Computed values

With PET-OMat-S (machine-learned potential), we obtain for TiPt₂Ge₃ (Pm, #6) a lowest q = 0 optical phonon frequency ν_opt (minus sign if imaginary) of 70.63 cm⁻¹.

Calculations on Ta₂GaC (R3m, #160) with MACE-MPA-0 (machine-learned potential) yield a single-crystal elastic constant C44 of 115.4 GPa, a Poisson's ratio νH in the Hill approximation of 0.271, a polycrystalline longitudinal elastic wave velocity vl of 5.125 km/s, a speed of sound (shear waves, polycrystal) of 2.874 km/s and a ΘD (elastic) of 391.4 K.